Crystal & Symmetry & Case & Method & Theoretical band gap [eV] & measured \\
\hline
CuAl & P42/mmc & - & DFT-r2SCAN & 0.00 & CuAl (C2/m): band gap 0 eV (metallic, no gap) \\
TiTaCr4 & F-43m & +2% biaxial strain in the (110) plane & HSE03+SOC & 0.00 & - \\